DFT results

Calculations on the (10-10) surface plane of Co2AuCuSn4 [P-3m1] (thickness t = 10.5 Å) with optB88-vdW yield an average DOS within approximately ±0.2 eV of the Fermi level of 0.748 states/eV per atom.